First-principles data

[r²SCAN+rVV10] hydrogen-free a-SiOC containing 9 at.% carbon (Si42C10O64 cell), reaction Si-O + HBr → Si-Br + H-O of one molecule with one Si-O bond, for one representative 1.63 Å Si–O bond, attacked Si coordinated by 4 O, leaving O by 2 Si, Si–O–Si angle 134° (remark: this method missed its lab check on reaction energies; the glass is a bond-switching model; the attacked bond doesn't fully break): reaction Gibbs energy at 25 °C and 1 bar partial pressure of each gas = 1.91 eV, reaction Gibbs energy at 400 °C and 1 bar partial pressure of each gas = 2.50 eV, reaction Gibbs energy at 900 °C and 1 bar partial pressure of each gas = 3.25 eV
[r²SCAN+rVV10] amorphous SiOₓ with x = 1.75 (modelled as Si40O70), reaction Si-O + HBr → Si-Br + H-O of one molecule with one Si-O bond, at one 1.64 Å bond picked for a low product, with the attacked Si bonded to 4 O, and the leaving O to 2 Si at an angle of 128° to the bond (remark: this method missed its lab check on reaction energies; the glass is a bond-switching model): reaction Gibbs energy at 25 °C and 1 bar partial pressure of each gas = 0.14 eV, reaction Gibbs energy at 400 °C and 1 bar partial pressure of each gas = 0.71 eV, reaction Gibbs energy at 900 °C and 1 bar partial pressure of each gas = 1.43 eV
[r²SCAN+rVV10] LaAlO3 in non-crystalline form, reaction Al-O + H2 → Al-H + H-O of one molecule with one Al-O bond, at one 1.76 Å bond chosen for a low-energy saddle point, where the Al under attack has 4 O neighbours and the leaving O has 1 Al and 3 La, its other bonds lying at 84°, 123° and 131° to this one (remark: this method missed its lab check on reaction energies; a learned potential made the glass; other bonds change too; the search is unsure in glasses with a metal; the attacked bond doesn't fully break): reaction Gibbs energy at 25 °C and 1 bar partial pressure of each gas = 0.85 eV, reaction Gibbs energy at 400 °C and 1 bar partial pressure of each gas = 1.36 eV, reaction Gibbs energy at 900 °C and 1 bar partial pressure of each gas = 2.04 eV
[r²SCAN+rVV10] amorphous WO3, reaction W-O + HF → W-F + H-O of one molecule with one W-O bond, at one 1.69 Å bond picked as typical, with the attacked W bonded to 6 O, and the leaving O to 1 W (remark: this method missed its lab check on reaction energies; a learned potential made the glass; its cells are open ones, with large voids; the search is unsure in glasses with a metal; the attacked bond doesn't fully break): reaction Gibbs energy at 25 °C and 1 bar partial pressure of each gas = 0.31 eV, reaction Gibbs energy at 400 °C and 1 bar partial pressure of each gas = 0.89 eV, reaction Gibbs energy at 900 °C and 1 bar partial pressure of each gas = 1.65 eV